Simulation summary

With HSE06, we obtain for Li2SrSnTeSe3 (Cm) (remark: doubtful: it includes the strain energy of another functional's geometry) an alloy formation enthalpy from the I-42m parent compounds Li2SrSnSe4 and Li2SrSnTe4 of 9.807 meV atom⁻¹.

Calculations on monoclinic Bi3Cs3SSe5 (Cm) with r2SCAN+D4 (remark: doubtful: it includes the strain energy of another functional's geometry) yield an alloy formation enthalpy from the R3m parent compounds CsBiSe2 and CsBiS2 of 1.645 meV atom⁻¹.

With r2SCAN, we obtain for NbTaAl2 (Cmmm) a volumetric mass density of 8.193 g/cm³, an average nearest-neighbor distance of 2.819 Å, a length of lattice vector a of 5.644 Å, a b of 8.353 Å, a unit-cell edge length c of 2.819 Å and an average Nb-site bond length (12 nearest neighbors) of 2.865 Å.

Calculations on cubic Mg6O8Si (Fm-3m) with PET-OMat-S (machine-learned potential) yield a bulk modulus B of 143 GPa.

Calculations on orthorhombic BiLiRb2 (Cmcm) (ε_biax = -2% in the (001) plane) with HSE06 yield a volume of 40.6 Å³/atom.

Calculations on monoclinic AlCuSSe (Pm) with r2SCAN yield an average ε_∞ of 4.479 and a n_avg (long-wavelength limit, mean over directions) of 2.116.

With MACE-MPA-0+D3(BJ) (machine-learned potential), we obtain for HfSeH2 (R-3m) (-3% biaxial strain in the (0001) plane, other dimensions held) (remark: without LO-TO splitting) a highest optical phonon frequency at Γ of 1467 cm⁻¹.

Calculations on LiBaSrCuO4 (Pmmm) with PBEsol+U (remark: doubtful: the gap is so narrow that the bands may be inverted) yield a m_h* (harmonic average over directions) of 1.028 m_e.

With r2SCAN+D3(BJ)-ATM, we obtain for monoclinic La6N2O2SSe3 (Cm) (remark: doubtful) a m_h* (harmonic average over directions) of 1.535 m_e.

Calculations on triclinic SSbSe2Zn (P-1) with rVV10 yield a formation energy of -0.18 eV per atom.

With r2SCAN, we obtain for orthorhombic SiTa (Pnma) a volumetric mass density of 11.45 g/cm³, an average nearest-neighbor distance of 2.494 Å, a length of lattice vector a of 6.403 Å, a b of 3.824 Å, a unit-cell edge length c of 4.952 Å and an average Ta-site bond length (7 nearest neighbors) of 2.637 Å.

With PBEsol, we obtain for orthorhombic Co4GaSn3 (Pmmm) a Voigt-Reuss-Hill Poisson ratio ν_VRH of 0.393, a longitudinal acoustic velocity (polycrystalline average) of 4.478 km/s, an isotropic aggregate V_S of 1.878 km/s and a Debye temperature from elastic constants of 261.6 K.

With rVV10, we obtain for ZrTaSnS6 (P3m1) (at 2 GPa) a volume of 21.1 Å³/atom.

Calculations on monoclinic Cd2MgSe3TeZn (Cm) with PBEsol+D3(BJ) (remark: doubtful: it includes the strain energy of another functional's geometry) yield an alloy formation enthalpy from the Cm parent compounds MgZnCd2Te4 and MgZnCd2Se4 of 30.47 meV atom⁻¹.

Calculations on monoclinic CrNa2Te4Ti (P2/m) with r2SCAN yield a volume of 26.9 Å³/atom.

With PBEsol, we obtain for trigonal Ga2In2LaY (P-3m1) a volume of 23.5 Å³/atom.

Calculations on cubic Ba4O12PbZr3 (Im-3m) with MACE-MPA-0 (machine-learned potential) yield a volume of 15.7 Å³/atom.

With PBEsol, we obtain for rhombohedral AlBGa3N5 (R3m) a wavenumber of the lowest-lying optical phonon at the Brillouin zone centre (negative if imaginary) of 91.30 cm⁻¹.

Calculations on tetragonal O3SZn4 (I-42m) (at a pressure of 4 GPa) with CHGNet 0.3.0 (machine-learned potential) yield a volume of 13.7 Å³/atom.

Calculations on wurtzite BeS with HSE06+BSE yield a binding energy of the lowest Q = 0 exciton of 0.412 eV and a n_BSE(589 nm) of 2.489.

Calculations on n = 3 Ruddlesden–Popper O10Sr4Ti3 (ε_biax = +1% in the (001) plane) with r2SCAN (remark: without LO-TO splitting) yield a highest optical phonon frequency at Γ of 749 cm⁻¹.

Calculations on tetragonal CrSn2 (I4/mmm) with r2SCAN yield a volumetric mass density of 8.640 g/cm³, an average nearest-neighbor distance of 2.824 Å, a length of lattice vector a of 3.494 Å, a unit-cell edge length c of 9.115 Å and an average Sn-site bond length (10 nearest neighbors) of 2.943 Å.

Calculations on hexagonal Fe3PbSn2 (P6/mmm) with PBEsol (remark: not the ground state) yield a wavenumber of the lowest-lying optical phonon at the Brillouin zone centre (negative if imaginary) of 72.54 cm⁻¹.

Calculations on Y2O2BrI (P4mm) (+4.5% shear strain between [110] and [001]) with LDA yield a calculated E_g (direct) of 3.500 eV.